Compound; Case; Functional; Remark; A_iso(¹⁷O) [MHz]; Principal ¹⁷O HFCC (smallest in magnitude) [MHz]; Principal value of A(¹⁷O) with the second-largest magnitude [MHz]; Principal ¹⁷O HFCC (largest in magnitude) [MHz]
a-InGaZnO4 at a low density of 5.24 g/cm³; "O atom (neighbours Ga at 1.89 Å (which has 3 O), Zn at 1.97 Å (4 O), In at 2.04 Å (5 O); 3.16 Å from the defect) at an O vacancy (charge +1; the missing O was bonded to 2 Ga and 1 Zn; nearest metals Zn at 1.8 Å, Ga at 1.8 Å, Ga at 2.8 Å, Ga at 3.7 Å and In at 3.9 Å)"; HSE06 on r2SCAN geometries; "not checked against measurements; a learned potential made the glass; this form is never the stable one in HSE06"; -38.4; -26.4; -27.3; -61.3